Calculated properties

a bilayer of ZrSSe (S-Zr-Se from the bottom) on HfSe2 midway between AbC AbC and AbC BcA stacking, sites lettered from the bottom, anions in capitals, strained to a common lattice by optB86b-vdW (remark: not checked against measurements; sensitive to the choice of valence shells) → energy relative to AbC AbC stacking 28.56 meV per unit cell, interlayer spacing between the facing atomic planes 3.137 Å
α-quartz silicon dioxide (space group P3_221), Hf atom occupying a Si lattice site next to a N atom occupying an O lattice site (HfSi–NO), charge +2, spin 1/2, about C1 symmetry, nucleus: O with 1 Si at 1.63 Å and 1 Hf at 1.91 Å, 2.74 Å from the atom with the most spin by DD-PBE0 on HSE06 geometries → isotropic ¹⁷O hyperfine coupling a -5.99 MHz, axial ¹⁷O hyperfine coupling b (A∥ = a + 2b) -2.79 MHz, quadrupole coupling eQVzz/h of ¹⁷O -3.22 MHz, net spin on the atom (in its Voronoi cell) 0.017 electrons
transition state for O diffusion into Al-terminated RuAl(100), weakest-bound O_ads of 7 per cell (9.8 atoms nm⁻²), between its minimum-energy sites on the surface and in the first 2.15 Å below, coadsorbates staying on the surface by rev-vdW-DF2 (remark: the layer reconstructs the surface, and other reconstructions may be lower; a whole plane shifted sideways, so it may depend on the slab's size; the saddle leads to a state with another adatom moved) → height of O above the clean surface's top atoms 0.07 Å, distance from O to the nearest Al 1.85 Å, distance from O to the nearest Ru 2.05 Å, distance from O to the nearest other O of the layer 2.49 Å, Bader charge of O -1.37 e
anatase titania, Ni atom occupying a Ti lattice site (NiTi), net spin moment: 1 μB for charge -1, 2 μB for charge -2 by DD-r²SCAN (remark: such barriers missed their lab check, and real ones can be far lower) → classical capture barrier from the configuration-coordinate curves (electron capture at charge -1) 0.33 eV
aqueous-phase scission of the silicon–germanium bond in SiH2(GeH3)-GeH3 (a molecular model for SiGe) by the OH⁻ ion, cluster-continuum, 1 added explicit waters, etchant at 1 M, addition–elimination via an adduct by B3LYP-D4/C-PCM (remark: this method missed its lab check; with so few waters the barrier may be far off; ωB97M-V's barriers for Ge and SiGe are far above those from measured etch rates) → Gibbs energy rise at 25 °C (between the two points that set ωB97M-V's barrier) 45.4 kJ/mol
gas-phase dissociative ionization e⁻ + Hf(CF3)(NMe2)3 → Hf(NMe2)3 + CF3⁺ + 2 e⁻ by r²SCAN-D4//ωB97X-D3(BJ) (remark: not checked against measurements) → thermochemical threshold energy at 0 K 12.65 eV
zinc blende ZnS with Ca on 4.17% of the cation sites, stress-free, one quasi-random Zn46Ca2S48 cell by r²SCAN+rVV10 → effective coordination number of Zn 4.0, mean bond length of Zn 2.330 Å, effective coordination number of Ca 4.0, mean bond length of Ca 2.627 Å, effective coordination number of S 3.9, mean bond length of S 2.335 Å
non-crystalline In–Ga–Zn oxide with [In]:[Ga]:[Zn] = 10:1:1, O atom (bonded to 3 In; 3.67 Å from the defect) at an O vacancy holding one H (charge -1; as H on metal; the missing O was bonded to 4 In; nearest metals In at 2.0 Å, In at 2.5 Å, In at 2.5 Å, Ga at 2.7 Å and In at 3.2 Å) by LAK on r²SCAN geometries (remark: such values missed their lab check; a learned potential made the glass; it may ionize in a larger cell; metals trap two of the electrons, and in HSE06 such forms are almost never as stable as charge +1; includes a lasting rearrangement of the glass) → quadrupole coupling C_Q of ¹⁷O 3.77 MHz
diffusion of the interstitial C along the coincidence interface of tetragonal MoSi2(110) with β-Si3N4(0001), 3:1 surface unit cells, twist angle 29.9°, in-plane strain in Si3N4 of 3.1% and 2.8% by PBEsol (remark: the same calculation in r2SCAN missed its lab check; an idealized interface) → segregation energy from the same defect in bulk MoSi2 (negative if bound) -4.35 eV
Ru(0001), with a quarter layer of O in hcp hollows (2×2), band of the antisymmetric deformation of CH3 bonded to Al and Ru (the lower in wavenumber of 2 such; one mode per cell) at the reacting site after the step AlMe3 → AlMe2* + Me*, 1.0 nm² cell by r²SCAN+rVV10 (remark: such values missed their lab check in r2SCAN+rVV10; the product may have lower forms) → harmonic wavenumber 1352 cm-1, harmonic wavenumber with D in place of H 973 cm-1
clean AlN(10-10) surface, ordered monolayer of the carboxylic acid C12H24O3 (R-COOH → RCOO* + H*, R = 11-hydroxyundecyl, H* on a surface anion) by BEEF-vdW on rev-vdW-DF2 geometries (remark: not checked against measurements; a small difference, which magnifies errors) → reaction energy per added molecule (on going from 2.59 to 3.24 per nm², negative if favourable) -5.5 eV, reaction energy per added molecule (on going from 3.24 to 4.32 per nm², negative if favourable) -2.8 eV
a shorted capacitor of tetragonal (P42/nmc) Hf0.5Zr0.5O2 (100) between RuAl(110) electrodes, 8 cation planes thick, ordered alloy, clamped to the polar phase's lattice, pseudocubic indices, fourfold axis in the plane along the polar phase's long axis, CsCl-type RuAl strained to fit the film, abrupt single-domain model by spin-polarized r²SCAN+rVV10 on geometries relaxed without spin (remark: the same calculation in HSE06 missed its lab check) → electron barrier (mean of both interfaces) 1.29 eV, hole barrier (mean of both interfaces) 3.56 eV
rhombohedral bismuth(III) selenide (space group R-3m), K atom occupying a Bi lattice site (KBi) by r²SCAN+rVV10 → Bader charge of the K atom (defect charge 0) 0.79 e, Bader charge of the K atom (defect charge -2) 0.76 e
MgF2(110), ligand transfer F* + SiCl4 → Cl* + SiFCl3, which hands Cl to a top Mg atom (originally bonded to 5 F), 1.58 nm² cell by ωB97M-V//r²SCAN+rVV10 (remark: not checked against measurements; the ligand ends on another atom) → reaction energy (from the separated reactants to the separated products) -0.20 eV, desorption energy of the gaseous product 0.22 eV
isolated slab of 5 cation layers cleaved from bulk Fm-3m fluorite CeO2 parallel to (111), HCl coverage of 3 per 51 Å² on each side by r²SCAN+rVV10 (remark: not checked against measurements; sensitive to the arrangement of H; the k-mesh can miss a band edge) → ionisation energy (mean of both faces) 7.73 eV, electron affinity (mean of both faces) 6.22 eV, computed band gap (counting any surface states) 1.51 eV
wurtzite GaN (space group P63mc), F on N's site next to Ge on Ga's site, net spin 0 μB at charge +3 and 1 μB at charge +2 by DD-r²SCAN (remark: one charge is never the lowest (negative U); the pair isn't bound at some charges) → transition level above valence band (+3/+2) 1.65 eV, transition level below conduction band (+3/+2) 2.04 eV
hydroxyl-terminated wurtzite ZnO(0001) with bridging OH at a surface density of 5.6 nm⁻², C atom (in C2H5; bonded to 2 H and C, and to Zn of the surface) of reacted ZnEt2 (split into C2H5Zn (on O) and C2H5 (on Zn)), areal coverage of 0.92 per square nanometer by HSE06 ΔSCF on r²SCAN+rVV10 geometries (remark: its lab check passed, but had no case like this; the slab has an unscreened polarization field; the slab's own field lowers the top's lines by roughly 0.2 eV against the substrate's; other products may be lower) → core-level C 1s binding energy (from the vacuum level of the adsorbate-free surface, calibrated to one measured line) 286.39 eV
transition state of the gas-phase oxidative addition Ir(Me-amd)(CO)2 + Si2H6 → Ir(Me-amd)(SiH3)2(CO)2, singlet path; Me-amd: N,N'-dimethylacetamidinate by ωB97X-D3(BJ) → magnitude of the imaginary frequency 206 cm-1, total Hirshfeld charge on the first reactant's atoms 0.16 e
short-circuited W(110)/Hf0.5Zr0.5O2(001)/W(110) capacitor with a polar Pca2_1 film, 8 cation planes thick, ordered alloy, bcc W strained to fit the film, abrupt single-domain model, polarization counted from cubic fluorite, with Ti in place of the metal of the electrode's first plane at its top interface, polarized toward the top interface, at the interface that the polarization points away from by r²SCAN+rVV10 (remark: not checked against measurements) → areal density of contacts from the film's Hf to the electrode's W 15.1 per nm², shortest length of contacts from the film's Hf to the electrode's W 2.92 Å, mean length of contacts from the film's Hf to the electrode's W 3.48 Å
indium gallium zinc oxide (ZnInGaO4) (space group R3m), As atom occupying an O lattice site (AsO), ordered approximation, O position with 1 Ga + 3 Zn in the first coordination shell, net defect charge -1 by r2SCAN → displacement of As from the lattice site 0.25 Å
a-In-Zn-O (cation ratio In:Zn = 1:5), Zn atom (bonded to 4 O at 1.92 to 2.07 Å), defect-free, melt-quenched sample 3 by HSE06 on r²SCAN geometries (remark: such values missed their lab check; a learned potential made the glass) → quadrupole coupling C_Q of ⁶⁷Zn 22.5 MHz
gaseous InMe2(O2CH), name: (formato)dimethylindium by binary-encounter-Bethe (BEB) theory on Hartree-Fock orbitals with an ωB97M-V threshold (remark: this method missed its lab check) → peak total electron-impact ionization cross section 13.9 Å²
gaseous CHFClI, name: chlorofluoroiodomethane by binary-encounter-Bethe (BEB) theory on G0W0 levels//ωB97X-D3(BJ) (remark: not checked against measurements) → total electron-impact ionization cross section at 100 eV 11.1 Å², total electron-impact ionization cross section at 200 eV 8.73 Å², total electron-impact ionization cross section at 500 eV 5.10 Å², total electron-impact ionization cross section at 1000 eV 3.09 Å²
cubic yttria, Au interstitial (Au(i)), most stable configuration on the diffusion path by HSE06 (remark: not checked against measurements) → lowest principal value of the elastic dipole (positive if it expands the crystal) (charge +1, Fermi level at the valence band top) 7.4 eV, middle principal value of the elastic dipole (positive if it expands the crystal) (charge +1, Fermi level at the valence band top) 16.6 eV, highest principal value of the elastic dipole (positive if it expands the crystal) (charge +1, Fermi level at the valence band top) 20.3 eV